4H-SiC, S–Sc complex (S(C)–Sc(Si)), 4H host, defect with charge +1 and trigonal C3v symmetry by HSE06 at r²SCAN's lattice => average S–Si bond length over 3 bonds to the defect S 2.166 angstrom